First-principles data

sublimation Ga2(C7H17N2O)2(Me)4(s) → Ga2(C7H17N2O)2(Me)4(g) (C7H17N2O has SMILES CN(C)CC([O-])CN(C)C), molecular crystal in P-1, 1 formula unit in the primitive cell, hypothetical structure modelled on the In analogue, disorder replaced by one ordered configuration
functional: rev-vdW-DF2
remark: this method missed its lab check on differences between like compounds
change in zero-point energy on sublimation: -1.6 kJ/mol

sublimation 1/2 Zn2(C17H32N3)2(Et)2(s) → ZnC19H37N3(g) (C17H32N3 has SMILES CCN(CC)C(=NC1CCCCC1)[N-]C1CCCCC1), molecular crystal, space group P-1
functional: rev-vdW-DF2
remark: this method missed its lab check on differences between like compounds
change in zero-point energy on sublimation: -4.2 kJ/mol

solid Cr(C6H5F)(CO)3 (C6H5F has SMILES Fc1ccccc1), molecular crystal, space group P21/c, Z = 4 in the primitive cell
functional: rev-vdW-DF2
remark: this method missed its lab check on differences between like compounds
change in zero-point energy on sublimation: -4.2 kJ/mol

the sublimation 1/2 Ti2(iPr-amd)2Cl6(s) → TiC8Cl3H17N2(g), molecular crystal, space group P21/c, 2 formula units per primitive cell
functional: rev-vdW-DF2
remark: this method missed its lab check on differences between like compounds
change in zero-point energy on sublimation: -3.2 kJ/mol

solid Pd(C8H5F3NO)2 (C8H5F3NO has SMILES [O-]C(=Cc1ccccn1)C(F)(F)F), molecular crystal, space group P-1, Z = 2 in the primitive cell
functional: rev-vdW-DF2
remark: this method missed its lab check on differences between like compounds
change in zero-point energy on sublimation: -2.5 kJ/mol